DFT results

## NaLi<sub>2</sub>MnBr<sub>6</sub> (space group P1)
r²SCAN+U+rVV10 results
net spin moment: 0.40 μB per atom

## O1-CoO2 (space group P-3m1)
r²SCAN+U+rVV10 results
net spin moment: 0.00 μB per atom